Computed values

We ran ωB97M-V/SMD//B3LYP-D4 on the aqueous cleavage of the Si-O bond of Si(OH)2F-OSi(OH)3 (a cluster model of SiO2) by water (helped by NH4⁺) (3 further explicit waters, etchant at 1 mol/L, associative path) (remark: this method missed its lab check) and found that its electronic energy of the third intermediate relative to the separated reactants (adduct) is -26.2 kJ/mol, its electronic energy of the fourth transition state relative to the separated reactants (Si-O breaks) is -24.4 kJ/mol and its electronic energy of the product complex relative to the separated reactants is -50.7 kJ/mol. We ran PBE0-D3(BJ) on the gas-phase reaction TeHPh → Te + C6H6 (remark: not checked against measurements; the products need a change of spin) and found that its activation enthalpy at 298 K (one step) is 123.5 kJ/mol and its activation entropy at 298 K and 1 bar (one step) is -14 J/(mol K). We ran r2SCAN-D4//ωB97X-D3(BJ) on the gas-phase dissociative electron attachment e⁻ + SnCl3(OEt) → SnCl3 + OEt⁻ (remark: not checked against measurements) and found that its thermochemical threshold energy at 0 K is 1.30 eV. We ran rev-vdW-DF2//r2SCAN+rVV10 on the etch step *RuCl2 + *Cl → RuCl3(g) (the Ru is an adatom, and takes Cl from the terrace) on Ru(0001) whose terrace holds 4.0 Cl atoms per nm² (1.01 nm² cell) (remark: not checked against measurements; other bonds change too; the open-shell product is less sure) and found that its overall barrier (largest rise from any state to a later one, desorption included) is 5.89 eV. We ran rev-vdW-DF2 on the reaction SiH3SiH* → SiH3* + SiH* on Si-terminated tetragonal MoSi2(112) and found that its Si-Si distance in the transition state (breaking bond) is 2.67 Å, its magnitude of the transition state's imaginary frequency (rigid slab) is 77 cm-1, its net Bader charge on the adsorbate in the transition state is 0.00 e and its zero-point correction to the forward barrier is -0.03 eV. When an isolated pair of neutral Cu and Bi atoms (lowest electronic state found, classical scattering by the repulsive part of the potential, Cu striking Bi at rest, by laboratory energy) is calculated with scalar-relativistic r2SCAN (remark: not checked against measurements), the nuclear stopping cross section (at 130 eV) is 221 eV Å², the nuclear stopping cross section (at 391 eV) is 433 eV Å², the nuclear stopping cross section (at 1304 eV) is 813 eV Å² and the nuclear stopping cross section (at 3912 eV) is 1350 eV Å². We ran r2SCAN on an O atom (bonded to 2 In and 1 Zn; 3.34 Å from the defect) at interstitial H (charge -1; as H on metal; nearest metals Zn at 1.7 Å, In at 1.9 Å, Zn at 2.9 Å, In at 2.9 Å and In at 3.4 Å) in low-density amorphous InGaZnO₄ (5.53 g/cm³) (remark: such values missed their lab check; a learned potential made the glass; usually not the lowest form at this charge) and found that its quadrupole coupling C_Q of ¹⁷O is 2.03 MHz and its field-gradient asymmetry η is 0.78. We ran B3LYP-D4/C-PCM on the first intermediate in the aqueous cleavage of the Si-N bond of SiF3-NHSiH3 (a cluster model of silicon nitride) by HF with acetic acid (3 further explicit waters, etchant at 1 mol/L, its parts already together, associative path; at this point: adduct) and found that its Si-N distance (bond to the leaving group) is 1.711 Å. We ran HSE06 on an Au_Si-B_Si pair in diamond cubic Si [Fd3̄m, No. 227] (charge 0, spin 1, about C1 symmetry, nucleus: Si with 4 Si at 2.35 to 2.36 Å, 6.82 Å from the atom with the most spin) (remark: the ground state is unsure; the isotropic part lacks core polarization) and found that its isotropic ²⁹Si hyperfine coupling a is -11.1 MHz and its axial ²⁹Si hyperfine coupling b (A∥ = a + 2b) is -2.33 MHz. When an O atom (neighbours In at 1.99 Å (which has 5 O), In at 2.04 Å (6 O), In at 2.11 Å (6 O)) in amorphous In-Ga-Zn-O (In:Ga:Zn = 5:1:3) (defect-free, quenched sample 4) is calculated with HSE06 ΔSCF on r2SCAN geometries (remark: not checked against measurements; a learned potential made the glass), the core-level O 1s binding-energy shift (relative to its element's mean in the defect-free film) is -0.24 eV. When the gas-phase reaction Se(OMe)2 + NH3 → Se(NH2)(OMe) + MeOH is calculated with r2SCAN-D4//PBE0-D3(BJ) (remark: not checked against measurements), the reaction enthalpy at 298 K is -2.7 kJ/mol. We ran r2SCAN+rVV10//rev-vdW-DF2 on the surface reaction Al(C₂H₅)₃Cl* + TiCl₃* → Al(C₂H₅)₂Cl* + Ti(C₂H₅)Cl₃* on the Al-terminated γ-TiAl(110) surface (remark: the same calculation in rev-vdW-DF2 missed its lab check; the energy of spin polarization is rev-vdW-DF2's; the barrier may be too low, as DFT didn't follow the whole path; the slab's lower magnetic state isn't used) and found that its activation barrier from the separately adsorbed reactants is 0.35 eV. We ran TASK on r2SCAN geometries on heavily aluminum-doped SiGe (F-43m, 1.5×10²¹ dopant atoms/cm³ on 6.25% of the silicon sites) (ordered alloy, periodic array of neutral dopants, at the undoped r2SCAN lattice, no spin-orbit coupling) (remark: not checked against measurements) and found that its calculated band gap of the undoped host is 1.105 eV. We ran r2SCAN+rVV10 on the band of the bend of OH bonded to Si (mixed with the Si-O stretch of OH bonded to Si; the lower in wavenumber of 2 such; 2 modes per cell) at the reacting site before the step O-H* + O-HfCl3* → (O)2HfCl2* + HCl (earlier: HfCl4 binds at O-H and loses Cl as HCl) on amorphous SiO2 with 4.1 OH per nm² (1.5 nm² cell) (remark: such values missed their lab check in r2SCAN+rVV10; one small patch, and a learned potential made the glass) and found that its harmonic wavenumber of the band's lowest mode is 871 cm-1 and its harmonic wavenumber of the band's highest mode is 878 cm-1. When an O atom (bonded to 2 Si at 1.64 Å with an angle of 133°; 2.9 Å from the defect's centre; 0.2 Å into the amorphous SiO2 from the interface) at a regular Si-Si bond with added F (charge +1; 1.2 Å into the Si from the interface) in a stack of SiO₂/Si(001) structure after nitridation is calculated with HSE06 (remark: one small model of the interface), the intrinsic-atomic-orbital (IAO) charge of O (ground state) is -0.90 e. We ran r2SCAN-D4//ωB97X-D3(BJ) on gaseous HfMe3⁻ (singlet, anion of: trimethylhafnium) and found that its electronic energy of the triplet relative to the singlet is 0.46 eV. When Re on Al's site in Al3Sc [Pm-3m] is calculated with r2SCAN + defect scattering theory (remark: not checked against measurements), the residual resistivity in the dilute limit is 30.5 μΩ cm per at.%. We ran transition-state theory on r2SCAN-D4//PBE0-D3(BJ) on the gas-phase reaction InMe2(NHtBu) → InMe2(NH2) + Me2C=CH2 (remark: not checked against measurements) and found that its log10 of the high-pressure rate constant in s⁻¹ (200 °C) is -15.3, its log10 of the high-pressure rate constant in s⁻¹ (300 °C) is -10.3 and its log10 of the high-pressure rate constant in s⁻¹ (400 °C) is -6.8. We ran r2SCAN on the oxygen monovacancy (V_O) in β-Ga₂O₃ (threefold (two octahedral Ga neighbors) O site, neutral) (remark: a lower structure may have been missed; this charge state may not be the stable one) and found that its distance from the vacant site to Ga (the nearest Ga) is 1.48 Å and its distance from the vacant site to Ga (the 2nd to 3rd nearest Ga) is 1.97 Å. We ran RPBE on the Σ11 (332)[1-10] symmetric tilt grain boundary in CsCl-type IrAl (remark: not checked against measurements) and found that its work of separation is 2.91 J/m². We ran RPBE on r2SCAN+rVV10 geometries on single copper atom on free-standing monolayer 1H-MoS₂ with O in place of both S atoms of one column (remark: not checked against measurements) and found that its barrier to pass through the sheet from where it lands is 4.15 eV. When an O atom (bonded to 1 In and 3 Zn at 1.90 to 2.46 Å) in amorphous In-Ga-Zn-O (In:Ga:Zn = 1:1:4) (defect-free, quenched sample 1) is calculated with HSE06 on r2SCAN geometries (remark: such values missed their lab check; a learned potential made the glass), the quadrupole coupling C_Q of ¹⁷O is 2.49 MHz. We ran transition-state theory on rev-vdW-DF2//r2SCAN+rVV10 on tetrakis(dimethylamido)hafnium adsorbed on a full inhibitor layer of butylamine (bound by BuNH2 → C4H10N* + ½ H2; 6.1 per nm²) on W (110), bare (1.48 nm² cell, gas at 10 Pa) (remark: not checked against measurements; with estimated vibrations) and found that its log10 of the equilibrium fractional coverage by the intact molecule, ignoring reactions (250 °C) is -11.2. We ran ωB97X-D3(BJ) on AlH(CH₃)₂ + AlCl₃ → AlH(CH₃)Cl + Al(CH₃)Cl₂ (gas-phase ligand exchange) and found that its Al-Cl distance (new bond in the first product) is 2.10 Å, its Al-Cl Mayer bond order (new bond in the first product) is 1.16, its Hirshfeld charge on the Al in the first product is 0.55 e, its Al-C distance (new bond in the second product) is 1.93 Å, its Al-C Mayer bond order (new bond in the second product) is 1.13 and its Hirshfeld charge on the Al in the second product is 0.56 e.